a shorted capacitor of polar (Pca21) Hf0.5Zr0.5O2 (001) between Ti-ended TiN(111) electrodes, 8 cation planes thick, ordered alloy, rock-salt TiN strained to fit the film, abrupt single-domain model, polarization counted from cubic fluorite, with 1/2 O removed for each outermost cation at its top interface, polarized away from the top interface
functional: HSE06 band edges on the r²SCAN+rVV10 line-up
remark: this method missed its lab check; the film became distorted at an interface
electron barrier (interface that the polarization points away from): 1.46 eV
electron barrier (interface that the polarization points toward): 0.94 eV
hole barrier (interface that the polarization points away from): 4.27 eV
hole barrier (interface that the polarization points toward): 4.80 eV

short-circuited thin-film capacitor of (001)-oriented P4mm PbTiO₃ contacted by the SrO planes of two SrRuO₃(001) electrodes, thickness 17 cation planes, terminated by TiO₂, SrRuO₃ in the cubic perovskite structure strained to match the ferroelectric, abrupt junctions, single-domain state
functional: r²SCAN+rVV10
remark: the same calculation in HSE06 missed its lab check; sensitive to spin; carriers spilled into the film in r2SCAN+rVV10, so barriers and fields reflect a pinned band edge, not the interface
electron barrier (interface that the polarization points away from): 1.47 eV
electron barrier (interface that the polarization points toward): 0.00 eV
hole barrier (interface that the polarization points away from): 0.46 eV
hole barrier (interface that the polarization points toward): 1.93 eV

MFM capacitor of tetragonal (P4mm) BaTiO₃ (001) with its Ru-terminated RuAl(001) top and bottom electrodes shorted, 16 cation planes thick, ending in TiO2 below and BaO above, CsCl-type RuAl strained to fit the film, abrupt single-domain model, polarized toward the top interface
functional: RPBE on r²SCAN+rVV10 geometries
remark: the same calculation in HSE06 missed its lab check; the electrode is strained by up to 5.9%; carriers spilled into the film in r2SCAN+rVV10, so barriers and fields reflect a pinned band edge, not the interface
electron barrier (interface that the polarization points away from): 0.49 eV
electron barrier (interface that the polarization points toward): -0.15 eV
hole barrier (interface that the polarization points away from): 1.40 eV
hole barrier (interface that the polarization points toward): 2.04 eV

MFM capacitor at V = 0 (film: Pca21 ZrO₂ (111), both electrodes: MoN (0001) with N termination), 6 cation layers, mismatch taken up by straining the NiAs-type MoN, abrupt interfaces, no domain walls, P = 0 taken at cubic fluorite
functional: PBEsol with a finer k-mesh on r²SCAN+rVV10 geometries
remark: the same calculation in HSE06 missed its lab check; an electrode reconstructed; the film became distorted at an interface
electron barrier (interface that the polarization points away from): 2.51 eV
electron barrier (interface that the polarization points toward): 2.26 eV
hole barrier (interface that the polarization points away from): 1.34 eV
hole barrier (interface that the polarization points toward): 1.59 eV

MFM capacitor at V = 0 (film: Pca21 HfO₂ (001), both electrodes: IrO₂ (100) with O termination), 8 cation planes thick, rutile IrO2 strained to fit the film, abrupt single-domain model, polarization counted from cubic fluorite
functional: TASK on r²SCAN+rVV10 geometries
remark: the same calculation in HSE06 missed its lab check; the electrode is strained by up to 5.1%; the film became distorted at an interface
electron barrier (interface that the polarization points away from): 4.71 eV
electron barrier (interface that the polarization points toward): 2.63 eV
hole barrier (interface that the polarization points away from): 1.09 eV
hole barrier (interface that the polarization points toward): 3.18 eV

a shorted capacitor of polar (Pca21) Hf0.5Zr0.5O2 (111) between Cr(111) electrodes, 6 cation planes thick, ordered alloy, bcc Cr strained to fit the film, abrupt single-domain model, polarization counted from cubic fluorite
functional: LDA on r²SCAN+rVV10 geometries
remark: the same calculation in HSE06 missed its lab check; the electrode is strained by up to 6.0%; sensitive to spin
electron barrier (interface that the polarization points away from): 0.85 eV
electron barrier (interface that the polarization points toward): 1.20 eV
hole barrier (interface that the polarization points away from): 3.13 eV
hole barrier (interface that the polarization points toward): 2.78 eV

a shorted capacitor of tetragonal (P4mm) KNbO3 (001) between TiC(001) electrodes, 16 cation planes thick, ending in NbO2 below and KO above, rock-salt TiC strained to fit the film, abrupt single-domain model, polarized toward the top interface
functional: HSE06 band edges on the r²SCAN+rVV10 line-up
remark: this method missed its lab check; the electrode is strained by up to 8.1%; sensitive to the k-mesh; carriers spilled into the film in r2SCAN+rVV10, so barriers and fields reflect a pinned band edge, not the interface
electron barrier (interface that the polarization points away from): 0.32 eV
electron barrier (interface that the polarization points toward): -0.30 eV
hole barrier (interface that the polarization points away from): 2.59 eV
hole barrier (interface that the polarization points toward): 3.20 eV

short-circuited Pd(111)/HfO₂(001)/Pd(111) capacitor with a polar Pca2_1 film, 8-cation-layer monodomain film, abrupt interfaces, face-centered cubic palladium strained to match, cubic fluorite as the polarization reference
functional: spin-polarized r²SCAN+rVV10 on geometries relaxed without spin
remark: the same calculation in HSE06 missed its lab check; the electrode is strained by up to 5.3%; an electrode reconstructed
electron barrier (interface that the polarization points away from): 2.78 eV
electron barrier (interface that the polarization points toward): 3.26 eV
hole barrier (interface that the polarization points away from): 2.22 eV
hole barrier (interface that the polarization points toward): 1.74 eV

metal-ferroelectric-metal stack of (111)-oriented Pca2_1 ZrO₂ and W(111) electrodes at zero bias, body-centred cubic W strained onto a film of 6 cation planes, atomically abrupt contacts, single-domain state, zero of polarisation at cubic fluorite
functional: HSE06 band edges on the r²SCAN+rVV10 line-up
remark: this method missed its lab check; the electrode is strained by up to 7.2%
electron barrier (interface that the polarization points away from): 1.26 eV
electron barrier (interface that the polarization points toward): 1.43 eV
hole barrier (interface that the polarization points away from): 4.30 eV
hole barrier (interface that the polarization points toward): 4.14 eV

short-circuited W(110)/Hf₀.₅Zr₀.₅O₂(001)/W(110) capacitor with a polar Pca2_1 film, 8 cation layers thick, ordered alloy, bcc W strained to match the film, abrupt single-domain model, polarization referenced to cubic fluorite, top interface with all outermost cations replaced by La and 1/2 O removed per outermost cation, polarization pointing toward that interface
functional: r²SCAN+rVV10
remark: the same calculation in HSE06 missed its lab check
electron barrier (interface that the polarization points away from): 1.49 eV
electron barrier (interface that the polarization points toward): 1.54 eV
hole barrier (interface that the polarization points away from): 3.11 eV
hole barrier (interface that the polarization points toward): 3.06 eV

metal-ferroelectric-metal stack of (111)-oriented Pca2_1 Hf₀.₅Zr₀.₅O₂ and Pd(111) electrodes at zero bias, 6-cation-layer film, cation-ordered, fcc Pd electrodes strained to the film's lattice, monodomain, sharp interfaces, polarization referenced to the cubic fluorite phase
functional: PBEsol on r²SCAN+rVV10 geometries
remark: the same calculation in HSE06 missed its lab check
electron barrier (interface that the polarization points away from): 2.08 eV
electron barrier (interface that the polarization points toward): 1.92 eV
hole barrier (interface that the polarization points away from): 1.95 eV
hole barrier (interface that the polarization points toward): 2.10 eV

short-circuited Ru(0001)/Hf₀.₅Zr₀.₅O₂(111)/Ru(0001) capacitor with a polar Pca2_1 film, 6 cation planes thick, ordered alloy, hcp Ru strained to fit the film, abrupt single-domain model, polarization counted from cubic fluorite, with Al in place of all the outermost cations and 1/2 O removed for each outermost cation at its top interface, polarized away from the top interface
functional: r²SCAN+rVV10
remark: the same calculation in HSE06 missed its lab check
electron barrier (interface that the polarization points away from): 1.95 eV
electron barrier (interface that the polarization points toward): 1.99 eV
hole barrier (interface that the polarization points away from): 2.62 eV
hole barrier (interface that the polarization points toward): 2.58 eV